Crystal  Case  Functional  Remark  C_Q(¹⁷O) [MHz]
low-density a-InGaZnO4 (ρ = 5.24 g/cm³)  O atom (bonded to 2 In and 2 Zn; to 2 In and 1 Zn without the defect; 3.17 Å from the defect) at interstitial H (charge +1; as a hydroxyl; nearest metals In at 2.6 Å, Zn at 2.7 Å, Zn at 2.7 Å, Zn at 2.7 Å and Ga at 3.3 Å)  LAK on r²SCAN geometries  such values missed their lab check; a learned potential made the glass  -2.48